crystal	symmetry	system	theory	remark	result
cubic OsSi	Pm3̄m, no. 221	suspended (110)-oriented film, 2.29 nm in thickness,, 11 atomic layers thick, [001] transport direction, T = 300 K	r²SCAN	not checked against measurements	ballistic conductance normalised to width 16.2 G₀/nm; G_ballistic/A 0.549 ×10¹⁵ S/m²; ratio of ballistic conductance per cross-sectional area to that of the bulk 1.27; bulk-normalized conductivity (CRTA, same τ as bulk) 0.895
Cu	Fm-3m	free-standing 1.24 nm thick (111) film, 6 atomic layers, with 9 Cl atoms/nm² adsorbed in an ordered layer on the top face, 300 K, current along [10-1]	PBEsol on rescaled r2SCAN geometries	not checked against measurements; the adsorbed atoms are so close that they probably repel and overlap	ballistic conductance normalised to width 16.2 G₀/nm; G_ballistic/A 1.02 ×10¹⁵ S/m²; ratio of ballistic conductance per cross-sectional area to that of the bulk 0.858; bulk-normalized conductivity (CRTA, same τ as bulk) 0.657; ballistic conductance normalised by that of the bare film for the same transport direction 0.834